r2SCAN gives F grain boundary diffusion along the Σ9 (221)[1-10] symmetric tilt boundary in fcc Rh (remark: this method missed its lab check) a migration energy of the F–vacancy pair on Rh sites along [1-10] of 0.96 eV, a migration energy of the F–vacancy pair on Rh sites along [11-4] of 1.21 eV, a fluorine interstitial migration energy in the [1-10] direction of 0.07 eV and a fluorine interstitial migration energy in the [11-4] direction of 2.17 eV.